First-principles data

LDA run on CuAl3 in C2/m, #12, (010) slab, 8.4-Å-thick slab finished: workfunction = 4.2 eV
LDA run on rutile WO2, (100) slab, 12.3-Å-thick slab finished: DOS within ~0.2 eV of EF = 0.325 states/eV per atom